formula	symmetry	case	functional	remark	result
Li5H4F	R-3m	-	vdW-DF2	-	calculated band-gap energy 4.33 eV
Rb$_4$CsH$_5$	R$\bar{3}$m	-	r²SCAN	-	calculated band-gap energy 3.05 eV
Ba2CdO3	Immm	-	HSE06	doubtful	effective mass of electrons 0.60 m_e
Rb2PdCdHgCl8	Cm	-	r²SCAN+D3(BJ)-ATM	doubtful	effective mass of electrons 2.72 m_e
BaMn$_2$Sn$_2$	I4/mmm	under +2.25% shear between [100] and [001]	HSE06	-	density of states N(E) averaged over approximately E$_F$ ± 0.2 eV 0.121 states/eV per atom; highest spin moment of any atom 4.535 μ_B; strain-induced change in total energy 1.537 meV per atom; shear stress σ$_s$ 0.802 GPa
VGe2	I4/mmm	-	r²SCAN	-	E$_{form}$ -0.08 eV/atom
MnSnS$_4$	P2/m	-	HSE06	doubtful	calculated band-gap energy 0.43 eV
TlLaF4	P4/mmm	-	HSE06	-	calculated direct gap E$_g$,dir 5.421 eV
Al$_5$As$_4$Sb	I$\bar{4}$m2	under uniaxial strain of -1% in the [001] direction	r²SCAN	without LO-TO splitting	highest phonon wavenumber at q = 0 (without LO–TO splitting) 383 cm^-1
NiAu2Zn	Fm-3m	-	HISS	-	density of states N(E) averaged over approximately E$_F$ ± 0.2 eV 0.308 states/eV per atom; mean Fermi velocity ⟨v$_F$⟩ 11.48 10⁵ m/s; polycrystalline shear modulus in the Voigt-Reuss-Hill approximation 26.21 GPa; isotropic Young's modulus in the Voigt–Reuss–Hill (VRH) scheme 74.43 GPa; elastic stiffness c11 156.2 GPa; elastic stiffness c12 154.5 GPa
Hf2PSe2	R-3m	-	r²SCAN+D3(BJ)-ATM	-	E$_{form}$ -1.51 eV/atom
Pb2ZrTaO6	R3m	-	rSCAN	-	mean atomic volume 13.9 Å³ per atom
ThSi2-type YSi$_2$	-	biaxially strained by +3% in the (110) plane, cell otherwise fixed	SCAN+rVV10	-	density of states N(E) averaged over approximately E$_F$ ± 0.2 eV 0.358 states/eV per atom; strain-induced change in total energy 18.97 meV per atom; mean in-plane stress σ$_∥$ (positive = tensile) 5.551 GPa
Fe$_3$Ge	Pm$\bar{3}$n	-	PET-OMat-S (machine-learned potential)	-	E$_{form}$ -0.09 eV/atom
3R-TaS$_2$	-	uniaxially strained by -3% along [0001], zero transverse strain	HSE06+D3(BJ)	-	density of states N(E) averaged over approximately E$_F$ ± 0.2 eV 0.583 states/eV per atom; mean Fermi velocity ⟨v$_F$⟩ 3.552 10⁵ m/s; strain-induced change in total energy 4.883 meV per atom; uniaxial normal stress (compression negative) -2.990 GPa
Tl$_2$BaCd$_2$O$_4$	C2/m	-	MACE-MPA-0+D3(BJ) (machine-learned potential)	-	compression modulus 31 GPa